First-principles data

Ru(acac)3* → Ru(acac)2* + acac* on NH-modified Ru(10-15) (NH coverage 5.9 nm⁻²), 1.69 nm² cell, acac: acetylacetonate
functional: RPBE//rev-vdW-DF2
remark: the layer rearranges into a higher form than its reference, and a lower one may exist; the search may have missed a lower arrangement of the layer
transition-state energy relative to the gas-phase reactant: 2.59 eV

reaction RhCp(CO)2* → RhCp(CO)* + CO* on Rh(211) precovered with 1.7 (Cp) per nm², periodic surface cell of 1.78 square nanometres
functional: r2SCAN+rVV10//rev-vdW-DF2
remark: the same calculation in rev-vdW-DF2 missed its lab check on clean surfaces' barriers; the layer rearranges into a higher form than its reference, and a lower one may exist; the search may have missed a lower arrangement of the layer; the slab's lower magnetic state isn't used
transition-state energy relative to the gas-phase reactant: -4.56 eV
change in transition-state energy from the clean surface, with both energies relative to the gas: 0.64 eV

reaction MoCp2Cl2* → Mo(cyclo[CCHCHCHCH])CpCl2* + H* on Mo(110) precovered with 1.7 (Cp) per nm², periodic surface cell of 1.75 square nanometres
functional: optB88-vdW//rev-vdW-DF2
remark: the same calculation in rev-vdW-DF2 missed its lab check on clean surfaces' barriers; the barrier may be too low, as DFT didn't follow the whole path; any barrier to entering the layer is left out
transition-state energy relative to the gas-phase reactant: -2.16 eV